DFT results

Q: What does DFT (LDA) give for a neutral Sn_i center in S4 Se2 Sn2 Ta1 [P-3m1] (36-atom supercell, referenced to the pure elements) (remark: doubtful: it includes the strain energy of another functional's geometry)?
A: The E_form is 0.01 eV.

Q: What does hybrid DFT (HSE06) give for the (100) surface of As1 Ba1 Sb1 Zn2 [P4/nmm] (7.3 Å thick layer)?
A: The N(E) within ~0.2 eV of EF is 0.304 states/eV per atom.

Task: estimate the WC result for the (11-20) surface of Be1 K4 P2 [R-3m] (11.0 Å thick layer) (remark: doubtful: it includes the strain energy of another functional's geometry).
Answer: surface energy per unit area 0.41 J/m²

Task: estimate the MS-PBEl result for Ge2 Pd1 Pt1 Si2 V6 [Pm] (remark: doubtful: it includes the strain energy of another functional's geometry).
Answer: PtPdV6Si4–PtPdV6Ge4 mixing energy (Pm endmembers as reference) 1.239 meV per atom

Task: estimate the HSE12 result for the (10-11) surface of Al3 Co2 [R-3m] (9.4 Å thick layer).
Answer: calculated electronic band gap 0.00 eV

Task: estimate the DFT (PBEsol) result for the (110) surface of MnFeNiGa [F-43m] (6.0 Å film) (remark: doubtful).
Answer: N(E) within ~0.2 eV of EF 1.034 states/eV per atom, spin polarization near EF 8.27 % and maximum local spin moment 3.163 μB

Q: What does EAM (force field) give for Ag3 Cu1 [P4/nmm]?
A: The Hill shear modulus is 33.18 GPa, the E_VRH is 90.77 GPa, the single-crystal elastic constant C11 is 167.0 GPa, the single-crystal elastic constant C12 is 71.90 GPa, the single-crystal elastic constant C13 is 105.3 GPa and the single-crystal elastic constant C33 is 131.3 GPa.

Task: estimate the hybrid DFT (HSE06) result for the (110) surface of In5 Sr1 Y4 [P4/mmm] (8.0 Å thick layer).
Answer: work function 3.69 eV

Q: What does hybrid DFT (HSE06) give for a Zn_Pt center in fluorite-type platinum dialuminide [Fm-3m] (25% Zn-doped)?
A: The N(E) within ~0.4 eV of EF is 0.308 states/eV per atom.

Task: estimate the DFT (r2SCAN) result for the (001) surface of Ba2 Hf1 O4 [I4/mmm] (20.0 Å thick layer) (remark: doubtful: the cell, or its vacuum, may be too small for this result).
Answer: EA 0.57 eV

Q: What does hybrid DFT (HSE06) give for a Pt_Au center (8-fold site) in Au3 Bi1 Mg4 [R-3m] (8.33% Pt-doped)?
A: The N(E) within ~0.4 eV of EF is 0.247 states/eV per atom.

Task: estimate the DFT (r2SCAN) result for the (100) surface of Hf2 Mo1 Zn2 [Cmmm] (3.6 Å thick layer).
Answer: work function 3.51 eV

Task: estimate the DFT (r2SCAN) result for a neutral V_Ni center (next to 6 Al and 6 Ni) in Al4 Cu1 Ni2 [R3m] (28-atom supercell, referenced to the pure elements).
Answer: E_form 1.64 eV

Task: estimate the PET-OMat-S (machine-learned potential) result for Hf5MoSi4 [P4/m].
Answer: Hill shear modulus 106.5 GPa, E_VRH 260.6 GPa, single-crystal elastic constant C11 314.2 GPa, single-crystal elastic constant C12 87.67 GPa, single-crystal elastic constant C13 97.14 GPa and single-crystal elastic constant C33 234.3 GPa

Task: estimate the vdW-DF-cx result for a Sn_Bi center in Ba2 Bi1 Lu1 O6 [R-3] (substitution level 1/4).
Answer: calculated max. energy gap near EF 1.649 eV and calculated HOMO-LUMO gap 0.000 eV

Task: estimate the DFT (r2SCAN) result for a thin film exposing the (001) face of Pd5 V4 (around 7 angstroms thick, outermost palladium swapped out for nickel) (remark: doubtful: the cells may be in different spin or electronic states, so their differences needn't come from the stated change).
Answer: work function 4.31 eV